Calculated properties

Crystal  Space group  Case  Functional  Remark  Magnetic moment per atom [μB/atom]
Rh$_3$CoMg$_2$Ca$_4$  C2, no. 5  -  r2SCAN  -  0.1
CrRaS$_2$  -  slab model of the (001) surface, with a thickness of about 9 Å, orientation given in the ordered crystal's own axes  HSE06  -  1.0
Mn3P  I-4  -  HSE06  -  2.3
SmSeO$_3$Cl  Pnma, no. 62  -  HISS  -  0.8
Pr$_2$S$_2$Te  I4/mmm, no. 139  -  PBEsol  -  0.8
Fe5Ga  Cmmm  (100) surface, 7.8 Å film  PBEsol  -  2.0
NiPdCo$_3$  Cmcm, no. 63  (001) facet, film thickness 6.0 Å  r2SCAN  -  1.4
Ir2MnTe6  C2/m  (010) surface, 7.9 Å film  HSE06  -  0.4
Mn$_2$NbZr  P4/mmm, no. 123  (110) facet, film thickness 4.3 Å  r2SCAN  -  0.9
Ir$_2$Ti$_2$Y  -  slab model of the (100) surface, thickness ≈ 8 Å, indices referred to the ordered cell, Rh substituted for the outermost Ir  r2SCAN  -  0.2
V$_2$TiHfO$_8$  Cmmm, no. 65  (010) facet, film thickness 9.9 Å  PBEsol  -  0.2
Al$_4$CoRh$_5$  -  slab model of the (110) surface, ~8 Å thick, outermost Al replaced by Ni  HSE06  -  0.7
CoNi4Cu2  C2/m  -  r2SCAN  -  0.6
MnPtCuAl  F-43m  (110) surface, 6.4 Å film  r2SCAN  -  1.1
L12 FeNi$_3$  Pm$\bar{3}$m, no. 221  (311) facet, film thickness 6.3 Å  PBEsol  -  1.2
MnAl2Ge  Cmcm  (001) surface, 11.8 Å film  r2SCAN  -  0.2
AgMnBr₃  #12  -  SOGGA  -  1.0
Co$_2$Mn$_3$Te$_6$  R$\bar{3}$, no. 148  -  TM  doubtful  0.8
Co$_2$Rh$_7$  P$\bar{3}$1m, no. 162  -  optB86b-vdW  not the ground state  0.5
VZrHfN$_3$  Imm2, no. 44  -  PBEsol  -  0.2
Co$_2$MnFe$_6$  R$\bar{3}$, no. 148  -  vdW-DF2  -  2.2
orthorhombic YFeO3  Pnma  (001) surface, 10.3 Å film  PBEsol  -  0.6
Mn2CrCGe  I4/mcm  (100) surface, 10.4 Å film  PBEsol  -  0.8
ScCo2  P63/mmc  (10-10) surface, 12.4 Å film  PBEsol  -  0.6